{"compound": "Pb16HgZr15O48", "space_group": "R3", "method": "hybrid DFT (HSE06)", "volume per atom [Å^3/atom]": 14}